First-principles data

Crystal	System	Functional	Remark	Result
a-SiO2 at a surface coverage of 4.1 OH/nm²	reaction O-H* + SiH2I2 → O-SiHI2* + H2 (first ligand exchange), 1.45 nm² supercell	transition-state theory on HSE06-D3(BJ)//r2SCAN+rVV10	r2SCAN+rVV10 missed its lab check on barriers; a lower path may exist; one patch of a glass that a learned potential made	log10 of the barrier-crossing rate in s⁻¹ per vacant site from the gas phase at 200 °C and 1 Torr -5.1; log10 of the barrier-crossing rate in s⁻¹ per vacant site from the gas phase at 300 °C and 1 Torr -4.2; log10 of the barrier-crossing rate in s⁻¹ per vacant site from the gas phase at 400 °C and 1 Torr -3.6; base-10 log of the elementary-step rate constant, in s⁻¹, from the adsorbed initial state at 100 °C -6.5; base-10 log of the elementary-step rate constant, in s⁻¹, from the adsorbed initial state at 200 °C -2.7; base-10 log of the elementary-step rate constant, in s⁻¹, from the adsorbed initial state at 300 °C -0.3
electron-induced dipolar dissociation (DD) of an isolated PtF molecule into Pt⁺ and F⁻	-	B2GP-PLYP-D3(BJ)//ωB97X-D3(BJ)	not checked against measurements; includes a large, rough spin-orbit shift	reaction threshold energy from thermochemistry at 0 K 8.99 eV
flake-C10 adsorbed on Mo(321)	flake-C10: two fused rings of six bare carbon atoms	rev-vdW-DF2	-	Bader charge on the adsorbate (net) -4.07 e; Δφ on adsorption at 1.67 nm² per adsorbate 0.11 eV; highest harmonic vibrational frequency of the adsorbate 1168 cm^-1
the gas-phase reaction Zr(NHEt)(NMe2)3 → ZrH(NMe2)3 + HN=CHMe	-	ωB97M(2)//PBE0-D3(BJ)	not checked against measurements	enthalpy of reaction at 298 K 178.9 kJ/mol